First-principles data

Task: estimate the vdW-DF2 result for tetragonal Yb₂CdS₄ [I4₁/amd].
Answer: density of states within about 0.4 eV of the Fermi level 0.003 states/eV per atom

Q: What does r2SCAN+D3(BJ)-ATM give for a neutral Cs vacancy in Cs2TiP2 [Ibam] (30-atom cell, from the pure elements)?
A: The formation energy is 2.1 eV.

Q: What does DFT-PBEsol give for a (101̄1) slab of rhombohedral RhCo₄ [R3̄m] (4.4 Å film)?
A: The surface energy is 2.8 J/m2.

Q: What does DFT-PBEsol give for tetragonal TiCo [P4/mmm]?
A: The magnetic moment is 0.4 μB/atom.

Task: estimate the hybrid DFT (HSE06) result for LaAg3Al2 [P6/mmm].
Answer: density of states within about 0.4 eV of the Fermi level 0.452 states/eV per atom

Q: What does DFT-PBEsol give for Zr3IrRh2Zn3 [P-62m]?
A: The density of states within about 0.2 eV of the Fermi level is 0.783 states/eV per atom, the shear modulus (Hill average) is 45.47 GPa, the Young's modulus (Hill average) is 124.6 GPa, the elastic constant C11 is 240.8 GPa, the elastic constant C12 is 148.1 GPa and the elastic constant C13 is 141.8 GPa.

Q: What does DFT (r2SCAN) give for Hg substituting for Al in Rh2CuAl [P4/mmm] (1 in 8) (remark: doubtful)?
A: The substitution energy is 3.4 eV.

Task: estimate the PBEsol+SOC result for YFe4As2 [P42/mnm].
Answer: density of states within about 0.4 eV of the Fermi level 1.069 states/eV per atom, largest spin moment on one atom 0.628 μB and largest orbital moment on one atom, in size 0.019 μB

Q: What does hybrid DFT (HSE06) give for a Se_{S} center in orthorhombic Ti₇As₂S₂ [Imm2] (1 in 6)?
A: The substitution energy is 0.8 eV.

Q: What does r2SCAN+D3(BJ)-ATM give for orthorhombic VAlF₅ [Immm]?
A: The magnetic moment is 0.4 μB/atom.

Q: What does rev-vdW-DF2 give for rhombohedral Mg₂Ta₂Ir₃ [R3̄m]?
A: The density of states within about 0.4 eV of the Fermi level is 0.385 states/eV per atom.

Q: What does DFT (r2SCAN) give for a (100) slab of tetragonal YTe₂ [P4/nmm] (11.0 Å film) (remark: doubtful)?
A: The density of states within about 0.2 eV of the Fermi level is 0.418 states/eV per atom.

Q: What does DFT (r2SCAN) give for Sb substituting for Mg (site 1 of 2) in Mg2WMoO6 [R3] (1 in 8)?
A: The lattice constant a is 5.180 Å, the lattice constant c is 14.54 Å, the mean distance from the doped site to its 6 nearest neighbours is 2.407 Å and the change in volume per atom is 3.316 %.

Task: estimate the hybrid DFT (HSE06) result for Hf5W [Cmmm].
Answer: formation energy 0.1 eV/atom

Task: estimate the DFT (r2SCAN) result for a neutral v_{Pd} center (next to 2 Bi, 8 Pd and 2 Ti) in tetragonal TiPd₆Bi [P4/mmm] (32-atom cell).
Answer: density of states within about 0.4 eV of the Fermi level 0.519 states/eV per atom

Q: What does MACE-MPA-0 (machine-learned potential) give for the (010) surface of Mn2Fe3Al3 [Immm] (3.9 Å film)?
A: The surface energy is 1.8 J/m2.